Simulation summary

optB88-vdW predicts that SnSi2 (space group I4/mmm, tetragonal) (remark: doubtful: it relaxed to a cell whose proportions differ from the given one's by over 8%) has a formation enthalpy of 0.45 eV atom⁻¹.

PBE predicts that W3MoO12 (space group Pmmm, orthorhombic) has a formation enthalpy of -2.08 eV atom⁻¹.

PBE predicts that Cu2MnSnTe4 (space group I-42m) has a formation enthalpy of -0.14 eV atom⁻¹.

PBE gives pyrite-type osmium ditelluride (remark: doubtful: it includes the strain energy of another functional's geometry) a formation enthalpy of -0.07 eV atom⁻¹.